Calculated properties

HSE06 hybrid DFT predicts that gallium hafnium bromide (Ga3HfBr7) (Cm, #8) has a calculated minimum direct band gap of 3.20 eV, a calculated Eg (with SOC) of 3.03 eV and a calculated direct gap Eg,dir with spin-orbit coupling included of 3.16 eV.
r2SCAN+U gives sodium vanadium oxide (NaV6O11) (Cmc2_1, #36) an energy separation between the spin-up and spin-down valence band maxima of 2.19 eV and an E_CBM(opposite spin) − E_CBM of 0.75 eV.
r2SCAN meta-GGA predicts that scandium manganese indium germanide (Sc3MnIn3Ge2) (P-62m, #189) has a bulk resistivity times mean free path along the axis where the product is largest of 47.9 ×10⁻¹⁶ Ω m².
r2SCAN meta-GGA predicts that hafnium niobium carbide (HfNb3C4) (Cmmm, #65) has a plasma frequency of 5.89 eV, an rms electron group velocity at EF of 6.86 ×10⁵ m/s, a ρλ of 10.1 ×10⁻¹⁶ Ω m², a minimum plasma frequency of 5.82 eV, a highest plasma frequency ωp in any direction of 5.95 eV and a figure of merit ρλ along the optimal transport axis of 9.75 ×10⁻¹⁶ Ω m².
r2SCAN+rVV10 gives barium chromium selenide (BaCr2Se4) (Pmmn, #59) a DOS effective mass md* of the conduction band of 5.8 m_e, an electron effective density of states (Nc) at 300 K of 3.5e+20 cm^-3, an energy separation to the next conduction band of the same spin of 0.00 eV, a hole mass of 2.3 m_e, a hole density-of-states effective mass of 2.8 m_e and an effective DOS Nv (T = 300 K) of 1.2e+20 cm^-3.
r2SCAN meta-GGA gives lithium erbium tungsten oxide (LiErW2O8) (P2/c, #13) a principal component of the electric field gradient at the lithium site of 0.10 ×10²¹ V/m², an electric field gradient asymmetry η at the lithium nucleus of 0.75, a Li quadrupolar coupling magnitude of 0.097 MHz, a highest Li NQR frequency of 0.053 MHz, a principal component of the electric field gradient at the tungsten site of 23.7 ×10²¹ V/m² and an electric field gradient asymmetry η at the tungsten nucleus of 0.96.
r2SCAN meta-GGA gives CaY3S4 (I4/mmm) a principal component of the electric field gradient at the calcium site of 0.22 ×10²¹ V/m², an electric field gradient asymmetry η at the calcium nucleus of 0.00, a Ca quadrupolar coupling magnitude of 0.222 MHz and a highest Ca NQR frequency of 0.048 MHz.
r2SCAN meta-GGA predicts that V3SiS6 (P63/mcm) has an electron effective mass of 1.40 m_e.
r2SCAN meta-GGA gives SrZn2Al4 (Cmmm) a nearest-neighbour Zn–Zn distance of 2.57 Å, a shortest Zn–Al bond length of 2.59 Å and a shortest Sr–Zn bond length of 3.24 Å.
r2SCAN meta-GGA gives Ca2PaIr2 (C2/c) an interband part of Im ε(ω) at a photon energy of 3 eV of 16 and an interband part of Im ε(ω) at a photon energy of 5 eV of 7.9.
r2SCAN meta-GGA gives Co4Pt5 intermetallic (I4/mmm, #139) a mean Co Bader volume of 10.3 Å^3 and a mean Pt Bader volume of 16.1 Å^3.
r2SCAN meta-GGA predicts that Sc3SiC (Cmcm, #63) has an unscreened Drude plasma energy of 2.90 eV, an unscreened plasma energy (minimum over polarisation directions) of 1.34 eV, a lowest bulk plasmon energy of 16.28 eV, an absorptance averaged over the solar spectrum in the opaque limit of 54 %, a fraction of daylight transmitted by a 10-nm-thick film of 33 % and a spectral extent of optical hyperbolicity of 0.18 eV.